formula & system & theory & remark & thermochemical threshold energy at 0 K [eV] \\
\hline
dissociative electron attachment to AsH$_{2}$N(SiMe3)2 in the gas phase yielding neutral AsH$_{2}$ and the N(SiMe3)2⁻ anion & hmds: bis(trimethylsilyl)amido & ωB97M-V//ωB97X-D3(BJ) & not checked against measurements & 0.30 \\
ion-pair process e⁻ + Mn(SiH$_{3}$)(CO)$_{4}$ → [Mn(SiH$_{3}$)(CO)$_{3}$]⁻ + [CO]⁺ + e⁻ (gas phase) & - & r2SCAN-D4//ωB97X-D3(BJ) & not checked against measurements; the double hybrid and the other functionals disagree; a ground state's spin is unsure & 13.47 \\
gas-phase dissociative ionization e⁻ + Ni(vtms)(CO)3 → Ni(vtms)(CO)2 + CO⁺ + 2 e⁻ & vtms: vinyltrimethylsilane & B2GP-PLYP-D3(BJ)//ωB97X-D3(BJ) & not checked against measurements & 15.29 \\
gas-phase DEA reaction HfCl$_{4}$(PH$_{3}$) + e⁻ → HfCl$_{3}$(PH$_{3}$)⁻ + Cl & - & CCSD(T)//ωB97X-D3(BJ) & not checked against measurements; a ground state's spin is unsure & 4.06 \\
gas-phase ion-pair formation e⁻ + MgCp(NHtBu) → MgCp⁻ + NHtBu⁺ (rearranged) + e⁻ & - & B2GP-PLYP-D3(BJ)//ωB97X-D3(BJ) & not checked against measurements & 7.30 \\
the gas-phase dissociative electron attachment e⁻ + TeMe(NiPr2) → TeMe⁻ + NiPr2 & - & r2SCAN-D4//ωB97X-D3(BJ) & not checked against measurements & -0.16 \\
gas-phase dissociative ionization e⁻ + NbEtF4 → NbF4 + C2H5⁺ + 2 e⁻ & - & CCSD(T)//ωB97X-D3(BJ) & not checked against measurements & 10.37 \\
gas-phase dissociative ionization e⁻ + Fe(acac) → Fe + acac⁺ (rearranged) + 2 e⁻ & acac: acetylacetonato & CCSD(T)//ωB97X-D3(BJ) & not checked against measurements; a ground state's spin is unsure & 11.94 \\
gas-phase ion-pair formation e⁻ + Hf(NMe2)3(OAc) → Hf(NMe2)3⁺ + OAc⁻ + e⁻ & - & B2GP-PLYP-D3(BJ)//ωB97X-D3(BJ) & not checked against measurements & 7.95 \\
the gas-phase dissociative ionization e⁻ + Ge(vinyl)3 → Ge(vinyl)2 + C2H3⁺ + 2 e⁻ & - & CCSD(T)//ωB97X-D3(BJ) & not checked against measurements & 10.96 \\
gas-phase dissociative ionization e⁻ + Te(NH2)(NEt2) → Te(NEt2)⁺ + NH2 + 2 e⁻ & - & ωB97M-V//ωB97X-D3(BJ) & not checked against measurements; a ground state's spin is unsure; spin-contaminated & 9.52 \\
gas-phase dissociative electron attachment e⁻ + TeCl(NHtBu) → TeCl⁻ + NHtBu & - & ωB97M-V//ωB97X-D3(BJ) & not checked against measurements & -0.08 \\
gas-phase dissociative electron attachment e⁻ + GeH3(hmds) → GeH2(hmds)⁻ + H & hmds: bis(trimethylsilyl)amido & ωB97M-V//ωB97X-D3(BJ) & not checked against measurements & 1.46 \\
the gas-phase ion-pair formation e⁻ + RhCp(CO)(thf) → Rh(CO)(thf)⁺ + Cp⁻ + e⁻ & thf: tetrahydrofuran & B2GP-PLYP-D3(BJ)//ωB97X-D3(BJ) & not checked against measurements; a ground state's spin is unsure & 8.10 \\
gas-phase dissociative ionization e⁻ + LaH(OEt)2 → LaH(OEt) + OEt⁺ (rearranged) + 2 e⁻ & - & PBE0-D3(BJ)//ωB97X-D3(BJ) & not checked against measurements & 10.95 \\
the gas-phase dissociative ionization e⁻ + Ni(C2H4)(CO)2 → Ni(CO)2 + C2H4⁺ + 2 e⁻ & - & CCSD(T)//ωB97X-D3(BJ) & not checked against measurements; some of this molecule's thresholds have a large triples correction & 11.96 \\
gas-phase dissociative ionization e⁻ + AlH2(SMe) → AlH2 + SMe⁺ (rearranged) + 2 e⁻ & - & PBE0-D3(BJ)//ωB97X-D3(BJ) & not checked against measurements & 11.76 \\
gas-phase dissociative ionization e⁻ + Zr(MeCp)(OMe) → Zr(MeCp) + OCH3⁺ (rearranged) + 2 e⁻ & - & CCSD(T)//ωB97X-D3(BJ) & not checked against measurements; a ground state's spin is unsure & 12.53 \\
gas-phase dissociative electron attachment e⁻ + NbCl5(NMe3) → NbCl4(NMe3)⁻ + Cl & - & ωB97M-V//ωB97X-D3(BJ) & not checked against measurements; far from the other functionals & 0.18 \\
the gas-phase dissociative ionization e⁻ + Hf(NMe2)3(OAc) → Hf(NMe2)3⁺ + OAc + 2 e⁻ & - & B2GP-PLYP-D3(BJ)//ωB97X-D3(BJ) & not checked against measurements & 11.12 \\
the gas-phase ion-pair formation e⁻ + LaH(tBu)2 → LaH(tBu)⁺ (rearranged) + tBu⁻ + e⁻ & - & ωB97M-V//ωB97X-D3(BJ) & not checked against measurements & 7.39 \\
gas-phase dissociative electron attachment e⁻ + ScCl2(NMe2) → ScCl2⁻ + NMe2 & - & r2SCAN-D4//ωB97X-D3(BJ) & not checked against measurements & 2.38 \\
gas-phase dissociative ionization e⁻ + Hf(iPr)(NMe2)3 → Hf(iPr)(NMe2)2 + NMe2⁺ (rearranged) + 2 e⁻ & - & B2GP-PLYP-D3(BJ)//ωB97X-D3(BJ) & not checked against measurements & 10.10 \\
gas-phase dissociative electron attachment e⁻ + BPhCl2 → BCl2 + Ph⁻ & - & ωB97M-V//ωB97X-D3(BJ) & not checked against measurements & 4.06 \\